Computed values

| crystal | space group | method | remark | result |
|---|---|---|---|---|
| (114)-oriented chalcopyrite BeGeAs2 surface | - | DFT (r2SCAN) | may be polar | surface energy 1.0 J/m2 |
| Pt4Ti3MgGe4 | No. 215 | DFT (r2SCAN) | - | shear modulus 43.8 GPa; Young's modulus 120 GPa |
| Ni4Mg2SiO8 | No. 139 | r²SCAN+U | - | formation energy -2.1 eV/atom |
| Al2ScN3 | No. 36 | DD-RSH-CAM | - | calculated excess of the least direct gap over the band gap by DD-RSH-CAM 0.00 eV |